PBE+D3(BJ) gives a freestanding sheet of monoclinic ordered SnS1.4Se0.6 [#8] (1 ML) a theoretical smallest direct gap of 0.999 eV.